When antimony at a substitutional site (SbC) in diamond (C) (neutral, 1 unpaired electron, 1e20 defects/cm³) is calculated with PBEsol (partly with r²SCAN force constants) + T-matrix and Boltzmann transport (remark: the same calculation in r2SCAN missed its lab check; leaves out scattering by the defect's spin or reorientation; rough, as its electronic state depends on the k-points; the force constants are rough; sensitive to a small gap between the defect's levels), the mean phonon-defect scattering rate from the mass change alone (4 THz) is 7.3 ns⁻¹, the mean phonon-defect scattering rate from the mass change alone (6 THz) is 150 ns⁻¹, the mean phonon-defect scattering rate from the mass change alone (8 THz) is 780 ns⁻¹, the mean phonon-defect scattering rate from the mass change alone (12 THz) is 96 ns⁻¹, the mean phonon-defect scattering rate from the mass change alone (16 THz) is 59 ns⁻¹ and the mean phonon-defect scattering rate from the mass change alone (24 THz) is 80 ns⁻¹.